Calculated properties

Formula	Theory	Remark	Result
dissociation of adsorbed HCHO into adsorbed HCO and H on Ir(111)	optB88-vdW//rev-vdW-DF2	the same calculation in rev-vdW-DF2 missed its lab check; the saddle is mainly another motion than the bond's breaking	barrier height from the adsorbed reactant to the transition state 0.20 eV; TS energy vs. gas-phase reactant -0.83 eV
dissociation of adsorbed CHCCHCCCHCHO into adsorbed CHCCHCCCHCO and H on Ru(10-11)	rev-vdW-DF2	this method missed its lab check	barrier height from the adsorbed reactant to the transition state 0.10 eV; TS energy vs. gas-phase reactant -7.58 eV
reaction Mo(CH2CHCH2)Cp(CO)2* → MoCp(CO)2* + CH2CHCH2* on Mo(111)	RPBE//rev-vdW-DF2	-	barrier height from the adsorbed reactant to the transition state 0.06 eV; TS energy vs. gas-phase reactant -1.00 eV
reaction cyclo[CH(SiH2)CHCHCHCH]* → cyclo[CH(SiH)CHCHCHCH]* + H* on Ni/Si-terminated NiSi(010) (axes b < a < c)	optB88-vdW//rev-vdW-DF2	the same calculation in rev-vdW-DF2 missed its lab check	barrier height from the adsorbed reactant to the transition state 0.28 eV